First-principles data

r2SCAN gives zinc-blende CdS (space group F-43m) (at 300 K) a median free path (heat carriers) of 170 nm, a median speed (heat carriers) of 1.9 km/s and a median lifetime (heat carriers) of 78 ps.